Calculated properties

We ran G0W0@ωB97X-D3(BJ)//ωB97X-D3(BJ) on gaseous CoF(NH2) (name: amidofluorocobalt) (remark: not checked against measurements) and found that its binding energy of occupied level 13 (counted from the highest, with levels of like energy grouped) is 14.4 eV, its binding energy of occupied level 14 (counted from the highest, with levels of like energy grouped) is 14.8 eV, its binding energy of occupied level 15 (counted from the highest, with levels of like energy grouped) is 14.9 eV, its binding energy of occupied level 16 (counted from the highest, with levels of like energy grouped) is 16.0 eV, its binding energy of occupied level 17 (counted from the highest, with levels of like energy grouped) is 16.5 eV and its binding energy of occupied level 18 (counted from the highest, with levels of like energy grouped) is 16.6 eV. We ran r²SCAN+rVV10//rev-vdW-DF2 on *Al(C$_{2}$H$_{5}$)$_{3}$Cl + *Cu → *Al(C$_{2}$H$_{5}$)$_{2}$Cl + *Cu(C$_{2}$H$_{5}$) on CuAl$_{2}$(101) (θ phase, Al/Cu-terminated) (remark: the same calculation in rev-vdW-DF2 missed its lab check; only an estimate, as no saddle converged) and found that its activation barrier from the separately adsorbed reactants is 0.20 eV. We ran r2SCAN meta-GGA on GaN in the flat-layer P6_3/mmc-type hexagonal structure (planarity imposed), with Zn on 8.33% and Si on 8.33% of cation sites (film constrained in plane to the (0001) net of the wurtzite phase, equibiaxial strain -2%, alloy modeled by one Ga$_{40}$Zn$_{4}$Si$_{4}$N$_{48}$ SQS) (remark: not checked against measurements) and found that its lattice constant a is 3.106 Å and its lattice constant c is 5.449 Å. When a surface O atom (bonded to Si, and to Al of the adsorbate; 0.4 Å below the adsorbate-free surface's top heavy atom) beside the adsorbed product of the step O-AlH2(NMe3)* + O3 → O-AlH(NMe3)(OOOH)* (earlier: AlH3(NMe3) binds at O-H and loses H as H2) on OH-terminated α-cristobalite SiO$_{2}$(101) bearing 4.9 single Si–OH groups per square nanometer (adsorption density 0.61 nm⁻²) is calculated with PBEsol ΔSCF on r²SCAN+rVV10 geometries (remark: its lab check passed, but had no case like this; the product may have lower forms), the core-level O 1s binding energy (from the vacuum level of the adsorbate-free surface, calibrated to one measured line) is 537.14 eV and the core-level O 1s binding-energy shift (relative to the substrate's own line) is -0.81 eV. We ran r2SCAN meta-GGA on a Ga atom (bonded to 4 O; 3.36 Å from the defect) at interstitial H (charge -1; as a hydroxyl; nearest metals Zn at 2.6 Å, Ga at 2.7 Å, In at 2.7 Å, In at 2.7 Å and Zn at 3.1 Å) in a-In–Ga–Zn–O with cation ratio In:Ga:Zn = 2:1:1 (remark: such values missed their lab check; a learned potential made the glass; it may ionize in a larger cell; metals trap two of the electrons, and in HSE06 such forms are almost never as stable as charge +1) and found that its quadrupole coupling C_Q of ⁷¹Ga is 16.0 MHz and its field-gradient asymmetry η is 0.76. When the reaction Al-N + H2 → Al-H + H-N of one molecule with one Al-N bond in amorphous Al3O3N (at one 1.85 Å bond picked as typical, with the attacked Al bonded to 2 O and 2 N, and the leaving N to 4 Al at angles of 85°, 107° and 125° to the bond) is calculated with r²SCAN+rVV10 (remark: not checked against measurements; a learned potential made the glass; the search is unsure in glasses with a metal), the energy of the molecule beside the bond before it reacts (relative to the free gas and the empty glass) is 1.50 eV. We ran PBEsol ΔSCF on r²SCAN+rVV10 geometries on a Cl atom (in Cl4W; bonded to W, and to 2 Co of the surface; Cl-W 2.43 Å, Cl-surface Co 2.49 to 2.55 Å) of reacted WCl6 (split into Cl4W (on Co) and 2 × Cl (on Co)) on pristine cobalt (0001) substrate (adsorption density 1.19 nm⁻²) (remark: not checked against measurements; other products may be lower) and found that its core-level Cl 2p3/2 binding-energy shift (relative to Cl bonded to W in gaseous WCl6, after adding the adsorbate-free surface's work function) is -1.45 eV. When a freestanding (010)-oriented ZrO$_{2}$ thin film 6 cation layers thick, cut from the ferroelectric orthorhombic Pca2_1 phase (polar axis along c, 2 NH$_{3}$ adsorbed on each surface per 27 Å² cell) is calculated with one-shot HSE06 on r²SCAN+rVV10 orbitals and geometries (remark: not checked against measurements; the bare film is only metastable; sensitive to the arrangement of H), the change in ionisation energy from the bare film (from the bulk band edge, mean of both faces) is -3.11 eV. When gaseous Sb(NCO)3 (name: tris(isocyanato)antimony) is calculated with binary-encounter-Bethe (BEB) theory on Hartree-Fock orbitals with an ωB97M-V threshold (remark: not checked against measurements), the electron energy at the peak of the ionization cross section is 91 eV. When HCl-induced splitting of Ga(OH)$_{2}$(H$_{2}$O)-OGa(OH)$_{2}$(H$_{2}$O) (Ga$_{2}$O$_{3}$ model cluster) at its Ga–O bond under aqueous conditions (pathway with the new ligand coordinating to the metal first, 3 additional explicit waters, preformed etchant complex at 1 mol/L) is calculated with LC-ωPBE-D3(BJ)/SMD//B3LYP-D4 (remark: this method missed its lab check; includes the metal's uptake of water; the metal may hold too few waters; forms with a further bridge, which can be much lower, were left out), the Gibbs energy of the reactant complex relative to the separated reactants (25 °C) is -34.5 kJ/mol, the Gibbs energy of the first transition state relative to the separated reactants (Ga-Cl forms and H transfer, 25 °C) is -24.5 kJ/mol and the Gibbs energy of the product complex relative to the separated reactants (25 °C) is -39.3 kJ/mol. We ran LAK on r²SCAN geometries on an In atom (bonded to 6 O; to 5 O without the defect; 2.72 Å from the defect) at interstitial H (charge -1; as a hydroxyl; nearest metals Zn at 2.5 Å, In at 2.6 Å, In at 2.7 Å, In at 2.7 Å and In at 2.7 Å) in a-InGaZnO$_{4}$ cooled at a rate of 3 × 10¹² K/s (remark: such values missed their lab check, which had only other elements; a learned potential made the glass; metals trap two of the electrons, and in HSE06 such forms are almost never as stable as charge +1; includes a lasting rearrangement of the glass) and found that its quadrupole coupling C_Q of ¹¹⁵In is 179 MHz. When a freestanding (110) thin film (t = 1.3 nm) of Al$_{3}$Sc (space group Pm$\bar{3}$m, No. 221) (9-atomic-layer slab, Al termination on both surfaces, ordered F overlayer adsorbed on the upper one at a coverage of 4.2 atoms/nm²) is calculated with PBEsol on rescaled r²SCAN geometries (remark: not checked against measurements), the adsorption energy per F atom (against ½ F2, negative if bound, without zero-point energy) is -4.52 eV. When the surface reaction C$_{2}$H$_{5}$* → CH$_{3}$* + CH$_{2}$* on C54 TiSi$_{2}$(131) (Si/Ti termination, a < b < c setting) is calculated with r²SCAN+rVV10//rev-vdW-DF2 (remark: not checked against measurements), the reaction energy (each species adsorbed separately) is -0.18 eV. When the (21$\bar{3}$1) twin-matrix interface in HCP titanium is calculated with r2SCAN meta-GGA (remark: this method missed its lab check; may depend on the cell's size), the grain boundary energy is 0.654 J/m² and the excess volume per area is 0.03 Å. When a shorted capacitor of polar (Pca21) ZrO2 (001) between Ti-ended TiN(111) electrodes (8 cation planes thick, rock-salt TiN strained to fit the film, abrupt single-domain model, polarization counted from cubic fluorite, with 1/2 O added and 1/2 H added for each outermost cation at its top interface, polarized away from the top interface, planes counted from the interface that the polarization points away from) is calculated with r²SCAN+rVV10 (remark: not checked against measurements), the out-of-plane polar cation-anion offset in cation plane 7 is 0.23 Å. When an N vacancy with added H near the interface of Al2O3 on GaN(0001) (4.1 Å into the GaN from interface 1, the Ga face, (0001), of GaN against Al2O3) is calculated with HSE06 hybrid DFT (remark: one site in one model; a metastable level; the passivant doesn't stay bonded at the defect; its depth differs with its charge; this method missed its lab check), the transition level above valence band of GaN (+4/+3) is 0.39 eV. We ran LDA on r²SCAN+rVV10 geometries on a suspended 6-cation-layer-thick TiO$_{2}$ membrane cut parallel to the (101) plane of anatase (I41/amd) ((2×1) surface supercell, unpassivated, 2 Sc_Ti + 1 V_O per 39 Å², dopants in the top cation layer) (remark: the same calculation in r2SCAN+rVV10 missed its lab check) and found that its segregation energy from the film's middle (negative if favorable) is -0.200 eV per Sc. When N2 adsorbed on aminated monoclinic HfO2(001), with 3.8 bridging NH2 and 3.8 bridging OH per nm² (coverage 0.95 per nm², intact) is calculated with r²SCAN+rVV10 (remark: not checked against measurements; the surface is metastable, as it has a lower form), the adsorption energy (negative if bound) is -0.25 eV. When dissociative loss of acac from Al(acac)I2* to AlI$_{2}$* and acac* on the Al-terminated NiAl(100) face (acac: acetylacetonate) is calculated with optB88-vdW//rev-vdW-DF2 (remark: the same calculation in rev-vdW-DF2 missed its lab check; a lower path, on which other bonds change too, may exist; only an estimate, as no saddle converged), the activation barrier from the adsorbed reactant is 0.80 eV and the energy of the transition state relative to the gas-phase reactant is -3.09 eV. We ran r²SCAN with semicore states on an O atom (bonded to 4 Ga at 1.91 to 2.28 Å) in amorphous Ga2O3 (defect-free, quenched sample 6) (remark: such values missed their lab check; a learned potential made the glass) and found that its quadrupole coupling C_Q of ¹⁷O is 3.89 MHz. We ran r²SCAN+rVV10 on a 3-atom Sn cluster on bare RuO2(110) (lowest form found, unreacted with the surface) (remark: this method missed its lab check; the slab's magnetism may be an artefact) and found that its binding energy per atom against isolated adatoms (positive if bound) is -0.25 eV and its binding energy per atom against free atoms (positive if bound) is 3.99 eV. When the protolytic elimination of HF from GaF$_{3}$ + CH$_{3}$SH to form Ga(CH$_{3}$S)F$_{2}$ in the gas phase is calculated with r²SCAN-D4//ωB97X-D3(BJ) (remark: the same calculation in ωB97M-V missed its lab check on activation energies; the saddle lies below the separated products), the activation enthalpy at 298 K (from separated reactants, singlet path) is -63.0 kJ/mol. When He migration by the interstitial mechanism in cubic Y2O3 (space group Ia-3) (path: the lowest for long-range travel, charge 0) is calculated with r2SCAN meta-GGA (remark: not checked against measurements), the migration barrier at a hydrostatic volume change of -1.5% is 0.880 eV, the migration barrier at a hydrostatic volume change of +1.5% is 0.821 eV, the migration barrier at -2% biaxial strain in the (001) plane in the most favourable orientation is 0.843 eV, the migration barrier at +2% biaxial strain in the (001) plane in the most favourable orientation is 0.776 eV, the migration barrier at -1% strain under uniaxial stress along [110] in the most favourable orientation is 0.842 eV and the migration barrier at +1% strain under uniaxial stress along [110] in the most favourable orientation is 0.819 eV. We ran harmonic transition-state theory on optB88-vdW//rev-vdW-DF2 on the elementary step Ni(CH$_{2}$CHCH$_{2}$)$_{2}$* → Ni(CH$_{2}$CHCH$_{2}$)* + CH$_{2}$CHCH$_{2}$* on NiSi(111) (Ni/Si termination) precovered with 5.2 I per nm² (lateral cell area: 1.16 nm²) (remark: the same calculation in rev-vdW-DF2 missed its lab check on clean surfaces' barriers; the layer rearranges into a higher form than its reference, and a lower one may exist; the saddle has no imaginary mode on a rigid slab; the surface itself rearranges; may be too fast, as any rise to the separated fragments isn't counted) and found that its log10 of the forward rate constant in s⁻¹ (200 °C) is 11.0, its log10 of the forward rate constant in s⁻¹ (300 °C) is 11.4 and its log10 of the forward rate constant in s⁻¹ (400 °C) is 11.7. When tetragonal (P42/nmc) HfO2 with Y on 6.25% of the cation sites and P on 6.25% of the cation sites (stress-free, one quasi-random Hf28Y2P2O64 cell) is calculated with r²SCAN+rVV10 (remark: the tetragonal cell is distorted, and is tetragonal only on average), the effective coordination number of Y is 7.3, the mean bond length of Y is 2.301 Å, the effective coordination number of Hf is 6.4, the mean bond length of Hf is 2.122 Å, the effective coordination number of P is 4.0 and the mean bond length of P is 1.560 Å. When the surface reaction MoF$_{6}$_ads → MoF$_{5}$_ads + F_ads on Mo(110) with 14.3 × 10¹⁴ cm⁻² of preadsorbed Al (lateral cell area: 1.12 nm²) is calculated with rev-vdW-DF2 (remark: this method missed its lab check on clean surfaces' barriers; the saddle is mainly another motion than the bond's breaking), the energy of the transition state relative to the gas-phase reactant is -3.29 eV. We ran r²SCAN+rVV10 on a surface Rh atom (bonded to 9 Rh, and to 2 C of the adsorbate; 0.2 Å above the adsorbate-free surface's top heavy atom) beside intact adsorbed Pt(MeCp)Me3 on pristine rhodium (111) substrate (adsorption density 1.01 nm⁻²) (remark: partly dissociated, with a bond stretched by over 18%) and found that its shortest bond length Rh-Rh is 2.63 Å, its longest bond length Rh-Rh is 2.79 Å, its shortest bond length Rh-C (to the adsorbate) is 2.16 Å and its longest bond length Rh-C (to the adsorbate) is 2.18 Å. When a Cd dopant on a Ti site ($\mathrm{Cd_{Ti}}$) in tetragonal O$_{3}$SrTi (space group I4/mcm, No. 140) (charge -1, spin 1/2, about C1 symmetry, nucleus: Sr with 11 O at 2.45 to 2.96 Å, 2.81 Å from the atom with the most spin) is calculated with DD-PBE0 on HSE06 geometries (remark: this charge is never the stable one; some of the distortion may be the host's own; the isotropic part lacks core polarization), the isotropic ⁸⁷Sr hyperfine coupling a is 3.34 MHz and the axial ⁸⁷Sr hyperfine coupling b (A∥ = a + 2b) is -0.16 MHz. We ran RPBE on r²SCAN geometries on Mn migration by the vacancy mechanism in ZrC (space group Fm-3m) (on C's site, paired with a vacancy of C, rich limits set by the pure elements or spontaneous vacancies, ignoring other compounds) (remark: the same calculation in r2SCAN missed its lab check; a lower path may be missing; diffusion in real samples may be far faster) and found that its activation energy of diffusion with equilibrium vacancies (Zr-rich) is 1.64 eV and its activation energy of diffusion with equilibrium vacancies (C-rich) is 2.52 eV. We ran DFT-LDA on Li/Ta co-doped rocksalt AlN with 16.7% Li and 16.7% Ta on the cation sites (zero external stress, random alloy modelled by one Al$_{32}$Li$_{8}$Ta$_{8}$N$_{48}$ SQS) (remark: the same calculation in HSE06 missed its lab check) and found that its calculated band gap (counting any defect levels) is 0.80 eV. When an O vacancy near the interface of amorphous HfO$_{2}$ on monolayer MoS$_{2}$ (6.1 Å into the amorphous HfO2 from interface 1, total charge +2, reaction: H in the O vacancy + H on a nearby anion → the vacancy + H2) is calculated with HISS + transition-state theory with a kT/h prefactor (remark: one path at one site in one model; the reactants have a lower arrangement; not checked against measurements), the log10 of the zero-point-corrected forward rate per second (at 125 °C) is 8.0 and the log10 of the zero-point-corrected forward rate per second (at 400 °C) is 10.3. When gaseous VCp(OH) (name: (cyclopentadienyl)(hydroxo)vanadium) is calculated with binary-encounter-Bethe (BEB) theory on G0W0 levels//ωB97X-D3(BJ) (remark: not checked against measurements), the peak total electron-impact ionization cross section is 18.6 Å² and the electron energy at the peak of the ionization cross section is 76 eV.